DFT results

Q: What does DFT (LDA) give for a sheet of BiSb3Se2Te4 (remark: doubtful: it includes the strain energy of another functional's geometry)?
A: The formation energy is -0.13 eV per atom.

Q: What does DFT (r2SCAN) give for O6ReW [P4/mmm] (ε_biax = +0.75% in the (001) plane)?
A: The density of states within about 0.2 eV of the Fermi level is 0.172 states/eV per atom.

Q: What does DFT-PBE give for w-boron nitride [P6_3mc] (ε_biax = -1% in the (10-10) plane)?
A: The lowest optical phonon at the zone centre (negative if imaginary) is 472.8 cm⁻¹.

Task: estimate the DFT-PBE result for palladium(IV) oxide (PdO2) [I4_1/amd].
Answer: density 5.943 g/cm³, mean distance to the nearest neighbour 1.987 Å, lattice constant a 3.979 Å, lattice constant c 9.769 Å and shortest distance from Pd to another atom 1.987 Å
Measurements on PdO2 (rutile, P42/mnm) find a density of 7.44 g/cm³ (powder, pycnometric).